Calculated properties

crystal; symmetry; system; functional; result
MnCu₂; Pnma; at the lattice parameters of MnPt₂; r2SCAN; "electronic density of states near the Fermi level (within about 0.4 eV) 0.475 states/eV per atom; largest atomic spin magnetic moment 4.091 Bohr magnetons"
C₆HBr₂N₃O₆; C2; -; rVV10; frequency of the lowest Γ-point optical mode (negative values denote imaginary frequencies) 48.47 cm^-1
ordered Fe₃Si₀.₅Ge₀.₅; P4/mmm; spin-polarized, FM; r2SCAN; net magnetic moment μ 1.61 Bohr magnetons per atom
Ti₃S₅Te; P31m; at the lattice parameters of Hf₃S₅Te; r²SCAN+D3(BJ); "C13 -1.32 GPa; C33 8.31 GPa; C44 7.01 GPa; Hill-averaged Poisson ratio 0.077"